Simulation summary

- AgCuF₃ in P4/mmm: r2SCAN+U NN Cu–F separation 1.90 Å, NN Ag–F separation 2.69 Å
- Sr₄Zr₄O₁₁ in P1: r2SCAN magnetic moment 0.0 μB per atom
- LaYPt₁₀ in Pmmm: r2SCAN hyperbolic bandwidth 0.00 eV, mean interband ε″ (800–2500 nm) 43
- MgRh₂Ga in P4/mmm: r2SCAN ρλ figure of merit along the worst transport axis 15.3 ×10⁻¹⁶ Ω m²
- BiTiGeO6 in P-31c: r2SCAN reflectivity (450 nm) 25 %, reflectivity (550 nm) 20 %, reflectivity (633 nm) 20 %, reflectivity (650 nm) 20 %
- Li₄(OH)₃I in P2₁/m: r2SCAN shifted to the HSE06 gap refractive index n along [010] at λ = 589 nm 1.62, refractive index n at 7° from [100] (λ = 589 nm) 1.63, refractive index at 589 nm for light polarized nearly perpendicular to the ab plane 1.64
- BaAg(SO₄)₂ in C2/m: r2SCAN electron effective mass m* 6.40 m0
- SiTeI in C2/m: r2SCAN+SOC VB spin splitting 0.00 meV, coefficient α of the SOC-induced valence-band spin splitting 0.00 eV Å, CB spin splitting 0.00 meV, CB spin-splitting coefficient α 0.00 eV Å
- MgPdIn in I4mm: r2SCAN mean Bader effective charge Q_B of Mg 1.58 e, mean Bader effective charge Q_B of Pd -1.30 e, mean Bader effective charge Q_B of In -0.27 e
- BiIn₂Te₃ in Immm: r2SCAN+rVV10 reflectivity (450 nm) 65 %, reflectivity (550 nm) 60 %, reflectivity (633 nm) 60 %, reflectivity (650 nm) 60 %
- Ba₃Rh₄Cu₂ in C2/m: r2SCAN d_NN(Rh–Rh) 2.54 Å, NN Rh–Cu separation 2.57 Å, NN Ba–Rh separation 2.93 Å, NN Ba–Cu separation 3.20 Å
- MgZrRhIr in F-43m: r2SCAN imaginary part of the dielectric constant due to interband transitions at 0.5 eV 108, imaginary part of the dielectric constant due to interband transitions at 0.75 eV 77, imaginary part of the dielectric constant due to interband transitions at 1 eV 59, imaginary part of the dielectric constant due to interband transitions at 1.25 eV 39, imaginary part of the dielectric constant due to interband transitions at 1.5 eV 24, imaginary part of the dielectric constant due to interband transitions at 2 eV 14
- ScRu₄Sn₃ in I4/mmm: r2SCAN real dielectric function ε_1(633 nm) 11, imaginary part of the dielectric function at 633 nm 19
- Th₂OsAg in P2₁/m: r2SCAN density of states at the Fermi energy including spin-orbit interaction 0.64 per eV per atom
- La₂Co₃Ga in Fmmm: r2SCAN D(E_F) 0.66 per eV per atom
- Sn(SO₄)₂ in C2/m: r2SCAN+rVV10 ΔE_hull 106 meV per atom, E_coh 4.34 eV atom⁻¹, mass per unit volume 3.64 g/cm3, energy of formation including the spin-orbit interaction -1.396 eV atom⁻¹ [expt.: Sn(SO4)2 (phase not stated): formation enthalpy -393.4 kcal/mol, or -1.551 eV/atom (single crystal, 298 K)]
- C14H18ClCuN4S2 in P-1: r2SCAN+rVV10 volume 10 Å³/atom
- Rb₂Pb₂TeO₆ in C2/m: r2SCAN formation energy per atom -1.4 eV atom⁻¹
- LaAcInN₃ in P2₁/m: r2SCAN shifted to the HSE06 gap refractive index in the long-wavelength limit 2.75, ε_∞ 7.58, n at 589 nm 3.05, birefringence Δn at long wavelengths 0.119, birefringence Δn at 589 nm 0.172, photon energy at which the direct absorption coefficient reaches 1 μm⁻¹ 1.95 eV
- C9H10ClNO3S in P-1: HSE06 computed E_g (direct) 4.73 eV, bandgap calculated with spin–orbit coupling (SOC) 4.72 eV
- Ca₂MnTaO₆ in P-1: r2SCAN+U conduction-band density-of-states effective mass 4.0 m0, effective DOS N_c (T = 300 K) 2e+20 cm^-3, E(next same-spin CB) − E(lowest CB) 0.20 eV, hole eff. mass 6.4 m0, density-of-states mass m_d* for holes 8.4 m0, effective density of states at the valence band edge at 300 K 6.1e+20 cm^-3
- ZnTe₂O₅ in Pbcn: r2SCAN C11 114 GPa, C12 40.2 GPa, C13 61.0 GPa, C22 114 GPa, C23 50.8 GPa, C33 106 GPa
- CaMg₂(SO₄)₃ in P6₃/m: r2SCAN VB1–VB2 splitting 0.00 eV
- brandtite (Ca₂Mn(AsO₄)₂·2H₂O): HSE06 maximum absolute site-projected moment within Mn spheres 4.26 μ_B